Calculated properties

1. CuP2VSe6 (C2): HSEsol largest local magnetic moment (spin contribution) 1.915 μB
2. trigonal InGa3Se3S (#156), (0001) biaxial strain, ε = +2.4%: PBE+D3(BJ) unit-cell edge length a 3.885 Å, c-axis lattice parameter 15.82 Å, density 4.762 g/cc, ⟨dNN⟩ 2.501 Å, shortest Ga nearest-neighbour distance 2.450 Å, largest Ga–ligand distance in the first coordination shell 2.629 Å